polar orthorhombic (Pca21) ZrO2 with Ca on 3.12% of the cation sites, compensating vacancies on 1.56% of the O sites and uncompensated vacancies on 3.12% of the O sites, stress-free, one quasi-random Zr31CaO61 cell, uniform polarization reversal with oxygen crossing the cation planes, through Pbcm
functional: r²SCAN+rVV10
anion switching displacement relative to the cations (mean): 0.725 Å
anion effective charge Z_eff averaged over its displacement: -2.00 e

HfO2 (polar orthorhombic, No. 29) doped with Mg and W on 3.12% and 3.12% of the cation sites respectively, fully relaxed, one Hf30MgWO64 SQS, uniform switching through the tetragonal P4_2/nmc structure
functional: r²SCAN+rVV10
remark: the tetragonal structure is no minimum here, so the path may pass by others
anion switching displacement relative to the cations (mean): 0.563 Å
anion effective charge Z_eff averaged over its displacement: -1.96 e

polar orthorhombic (Pca21) HfO2 with Gd on 6.25% of the cation sites and compensating vacancies on 1.56% of the O sites, (111) film at -1% biaxial strain, one quasi-random Hf30Gd2O63 cell, uniform polarization reversal with oxygen crossing the cation planes, through Pbcm
functional: r²SCAN+rVV10
anion switching displacement relative to the cations (mean): 0.683 Å
anion effective charge Z_eff averaged over its displacement: -2.04 e

FE o-phase ZrO2 (Pca2_1) containing clusters of adjacent substitutional Al atoms (12.5% of cations) and compensating O vacancies (3.12% of O sites), Zr28Al4O62 simulation cell under stress-free conditions, homogeneous 180° switching with the roles of the ferroelectric and spacer layers reversed
functional: r²SCAN+rVV10
anion switching displacement relative to the cations (mean): 0.458 Å
anion effective charge Z_eff averaged over its displacement: -1.96 e

Li/Si co-substituted wurtzite AlN with cation-site fractions of 4.17% Li and 8.33% Si, zero external stress, single Al42Si4Li2N48 SQS cell, concerted ferroelectric switching via layered hexagonal geometry
functional: r²SCAN+rVV10
anion switching displacement relative to the cations (mean): 1.174 Å
anion effective charge Z_eff averaged over its displacement: -2.97 e